DFT results

## orthorhombic KLu2CuS4 (Cmcm, orthorhombic)
r2SCAN results
magnitude of the Lu quadrupole coupling constant: 218 MHz
highest nuclear quadrupole resonance frequency of lutetium: 46.4 MHz
Vzz at the Cu nucleus: -2.77 ×10²¹ V/m²
EFG asymmetry parameter η at the Cu site: 0.97
magnitude of the Cu quadrupole coupling constant: 14.7 MHz
highest nuclear quadrupole resonance frequency of copper: 8.46 MHz

## orthorhombic K2LiLuBi2 (Ibam, orthorhombic)
r2SCAN+rVV10 results
magnitude of the Li quadrupole coupling constant: 0.050 MHz
highest nuclear quadrupole resonance frequency of lithium: 0.029 MHz
Vzz at the Lu nucleus: -8.91 ×10²¹ V/m²
EFG asymmetry parameter η at the Lu site: 1
magnitude of the Lu quadrupole coupling constant: 752 MHz
highest nuclear quadrupole resonance frequency of lutetium: 144 MHz

## hexagonal SrCaNi4Ge2 (P-6m2, hexagonal)
r2SCAN results
magnitude of the Ca quadrupole coupling constant: 3.53 MHz
highest nuclear quadrupole resonance frequency of calcium: 0.756 MHz
Vzz at the Ge nucleus: 13.7 ×10²¹ V/m²
EFG asymmetry parameter η at the Ge site: 0.00
magnitude of the Ge quadrupole coupling constant: 65.1 MHz
highest nuclear quadrupole resonance frequency of germanium: 10.9 MHz

## orthorhombic Ti3ZnN (Cmcm, orthorhombic)
r2SCAN results
magnitude of the N quadrupole coupling constant: 0.168 MHz
highest nuclear quadrupole resonance frequency of nitrogen: 0.161 MHz

## triclinic C19H12F5NO2S (P-1, triclinic)
r2SCAN+rVV10 results
magnitude of the S quadrupole coupling constant: 8.59 MHz
highest nuclear quadrupole resonance frequency of sulfur: 4.34 MHz

## monoclinic Ca2Ru2Ge2C (C2/m, monoclinic)
r2SCAN results
magnitude of the Ru quadrupole coupling constant: 23.9 MHz
highest nuclear quadrupole resonance frequency of ruthenium: 6.80 MHz
Vzz at the Ge nucleus: 10.1 ×10²¹ V/m²
EFG asymmetry parameter η at the Ge site: 0.63
magnitude of the Ge quadrupole coupling constant: 47.9 MHz
highest nuclear quadrupole resonance frequency of germanium: 7.72 MHz

## tetragonal Zr3ZnAl2 (P4/mmm, tetragonal)
r2SCAN results
magnitude of the Al quadrupole coupling constant: 9.36 MHz
highest nuclear quadrupole resonance frequency of aluminum: 2.81 MHz

## rhombohedral Rb3AuS2 (R-3c, rhombohedral)
r2SCAN+rVV10 results
magnitude of the S quadrupole coupling constant: 17.2 MHz
highest nuclear quadrupole resonance frequency of sulfur: 8.62 MHz